{"formula": "Hf2NiP (010)", "sg": "P2_1/m", "case": "7.1-Å-thick slab", "xc": "PBEsol", "vacuum work function [eV]": 3.81}
{"formula": "BaFeTeO6 (11-20)", "sg": "P312", "case": "7.6-Å-thick slab", "xc": "r²SCAN", "vacuum work function [eV]": 6.69}
{"formula": "La2YNi", "sg": "P4mm", "case": "(110) surface, 7.4 Å film", "xc": "r2SCAN+rVV10", "vacuum work function [eV]": 2.85}
{"formula": "TiNb2Ga4 (101)", "sg": "I4/mmm", "case": "12.6-Å-thick slab", "xc": "mBEEF", "vacuum work function [eV]": 4.59}
{"formula": "TaPd3", "case": "(10-10) film, about 14 Å thick ({10-10} on the underlying hexagonal axes), with Au for the outermost Pd", "xc": "WC", "vacuum work function [eV]": 4.89}
{"formula": "Ti4NiBi2 (100)", "sg": "I4/mcm", "case": "10.5-Å-thick slab", "xc": "r²SCAN", "vacuum work function [eV]": 4.26}
{"formula": "CrAs2", "sg": "C2/m", "case": "(100) surface, 15.3 Å film", "xc": "PBEsol", "vacuum work function [eV]": 4.59}
{"formula": "Y3Ir2AgIn3 (10-10)", "sg": "P-62m", "case": "19.7-Å-thick slab", "xc": "optB88-vdW", "vacuum work function [eV]": 3.07}
{"formula": "Pt5Al (100)", "sg": "C2/m", "case": "11.5-Å-thick slab", "xc": "HSE06", "vacuum work function [eV]": 5.38}
{"formula": "Sc2Pd3Sn2", "sg": "R3m", "case": "(11-20) surface, 11.3 Å film", "xc": "PBEsol", "vacuum work function [eV]": 4.01}
{"formula": "TiSiSb", "case": "(100) film, around 9 Å in thickness, indices relative to the ordered structure's axes", "xc": "PBEsol", "vacuum work function [eV]": 4.32}
{"formula": "Ti5Si", "sg": "Cmmm", "case": "(100) surface, 7.8 Å film", "xc": "r²SCAN", "vacuum work function [eV]": 3.87}
{"formula": "CeRu2P2", "sg": "I4/mmm", "case": "(100) surface, 4.0 Å film", "xc": "r2SCAN+SOC", "vacuum work function [eV]": 4.09}
{"formula": "BaIrAs2 (001)", "sg": "Cmcm", "case": "9.0-Å-thick slab", "xc": "SOGGA", "vacuum work function [eV]": 3.29}
{"formula": "MgNi2Sb", "sg": "Fm-3m", "case": "(110) surface, 8.6 Å film", "xc": "r2SCAN+rVV10", "vacuum work function [eV]": 4.09}
{"formula": "Fe4Ni5 (100)", "sg": "I4/mmm", "case": "3.8-Å-thick slab", "xc": "HSE06", "vacuum work function [eV]": 3.96}
{"formula": "TaNiAl2 (110)", "sg": "P4/mmm", "case": "10.0-Å-thick slab", "xc": "r²SCAN", "vacuum work function [eV]": 4.40}
{"formula": "TaNbC", "sg": "P3m1", "case": "(11-20) surface, 7.8 Å film", "xc": "r²SCAN", "vacuum work function [eV]": 3.46}
{"formula": "Au6AgSn8 (11-20)", "sg": "R-3", "case": "8.1-Å-thick slab", "xc": "N12", "vacuum work function [eV]": 3.92}
{"formula": "Pd2Ag2Al (110)", "sg": "I4/mmm", "case": "6.1-Å-thick slab", "xc": "PBEsol", "vacuum work function [eV]": 4.53}
{"formula": "CeOsSi3 (100)", "sg": "I4mm", "case": "10.4-Å-thick slab", "xc": "mBEEF", "vacuum work function [eV]": 4.35}
{"formula": "TaSnSe4", "sg": "C2/m", "case": "sheet, 3 ML", "xc": "r²SCAN", "remark": "doubtful", "vacuum work function [eV]": 5.37}
{"formula": "YAu4 (100)", "sg": "C2/m", "case": "10.0-Å-thick slab", "xc": "HISS", "vacuum work function [eV]": 4.51}
{"formula": "HfTe2Cl2", "sg": "C2/m", "case": "(110) surface, 10.7 Å film", "xc": "WC", "vacuum work function [eV]": 5.03}
{"formula": "Sb3AsS6", "case": "I at the S position (I_S) (site 4 of 6) in a sheet, on 1 of 18 sublattice sites", "xc": "HSE06", "remark": "doubtful: it relaxed to a cell whose proportions differ from the given one's by over 8%", "vacuum work function [eV]": 4.56}
{"formula": "MoNiCu2", "sg": "P4mm", "case": "(110) surface, 3.7 Å film", "xc": "PBEsol", "vacuum work function [eV]": 4.66}
{"formula": "LaRhIn (10-10)", "sg": "P-62m", "case": "6.5-Å-thick slab", "xc": "MS0", "vacuum work function [eV]": 2.77}
{"formula": "Mn2AlSi", "case": "(100) film, about 8 Å thick (on the ordered crystal's own axes), with In for the outermost Al", "xc": "PBEsol", "vacuum work function [eV]": 4.42}
{"formula": "Rh5Pt2 (101)", "sg": "I4/mmm", "case": "8.0-Å-thick slab", "xc": "r2SCAN+SOC", "vacuum work function [eV]": 4.82}
{"formula": "TiNb2Ge6 (001)", "sg": "C222", "case": "6.8-Å-thick slab", "xc": "HISS", "vacuum work function [eV]": 4.31}
{"formula": "Sc3RhGaAl2Sn2 (010)", "sg": "Amm2", "case": "17.9-Å-thick slab", "xc": "HSE06", "vacuum work function [eV]": 3.86}
{"formula": "Mg2Pd3Sb (11-20)", "sg": "P-3m1", "case": "9.1-Å-thick slab", "xc": "HSEsol+SOC", "vacuum work function [eV]": 4.21}